Simulation summary

MoP (P-6m2), -2% uniaxial strain along [11-20] / DFT-PBEsol / electronic DOS in a window of about ±0.2 eV centered on the Fermi energy 0.371 states/eV per atom / Fermi velocity averaged over the Fermi surface 6.465 10⁵ m/s / energy relative to the unstrained structure 5.240 meV per atom / axial stress under uniaxial loading (tensile positive) -6.142 GPa
AuAgZn2 (Fm-3m) / vdW-DF-cx / bulk modulus 126 GPa
trigonal Pd-Au-Ag-In compound Pd<sub>4</sub>Au<sub>3</sub>Ag<sub>2</sub>In<sub>3</sub> (No. 164), pressurized to 12 GPa / DFT-r2SCAN / electronic DOS in a window of about ±0.4 eV centered on the Fermi energy 0.300 states/eV per atom
InTe2 (P-3m1), +1% biaxial strain in the (001) plane / DFT-PBE / strain component in the direction normal to (001) -1.140 %
tetragonal cesium lead tin iodide (Cs<sub>2</sub>PbSnI<sub>6</sub>) (No. 83), -3.6% biaxial strain in (001), no Poisson relaxation / DFT-PBE / hole conductivity effective mass (directional harmonic mean) 0.091 mₑ
Mo3VSe4Te4 (Cm), +1% uniaxial strain along [100], other dimensions held / r2SCAN+rVV10 / average nearest-neighbor distance ⟨d<sub>NN</sub>⟩ 2.583 Å / shortest Se–X distance (X in the first shell) 2.494 Å / longest Se bond length in the first coordination shell 2.544 Å
cubic Ag<sub>2</sub>O (No. 224) / SevenNet-l3i5 (machine-learned potential) / C<sub>11</sub> 70.73 GPa / C<sub>12</sub> 72.64 GPa / C<sub>44</sub> 1.12 GPa
zincblende GeSi / HSE03 / computed minimum direct band gap 2.322 eV